With ωB97X-V, we obtain for the product complex of the gas-phase ligand exchange Mo(N(CH3)2)4 + Al(CH3)3 → Mo(N(CH3)2)3(CH3) + Al(N(CH3)2)(CH3)2 (singlet state) (remark: spin-contaminated) a N-Al distance (additional bond between the two reactants) of 1.95 Å, a N-Al Mayer bond order (additional bond between the two reactants) of 0.54, a total Hirshfeld charge on the first reactant's atoms of 0.23 e and a magnitude of the net spin population on the first reactant's atoms of 0.01.